## SiH₃Cl adsorbed on Si-terminated t-WSi₂(112)
rev-vdW-DF2 results
adsorbate Si–H bond length: 1.49 Å
adsorbate Si–Cl bond length: 2.09 Å

## cyclo[CH(O)CHCHCHCHCH](ads) on Ru(10-15)
r2SCAN+rVV10//rev-vdW-DF2 results
remark: the same calculation in rev-vdW-DF2 missed its lab check
energy of formation from H₂O(g), CH₄(g) and H₂(g): 5.01 eV